Computed values

[transition-state theory with Eckart tunneling on PBE0-D3(BJ)//ωB97X-D3(BJ)] vapor-phase ligand metathesis of InHCl₂ with SiH₄ giving InH₂Cl and SiH₃Cl (remark: not checked against measurements): log₁₀[k∞(100 °C)/(cm³ molec⁻¹ s⁻¹)] = -23.2, log₁₀[k∞(200 °C)/(cm³ molec⁻¹ s⁻¹)] = -21.1, log₁₀[k∞(300 °C)/(cm³ molec⁻¹ s⁻¹)] = -19.6, log₁₀[k∞(400 °C)/(cm³ molec⁻¹ s⁻¹)] = -18.6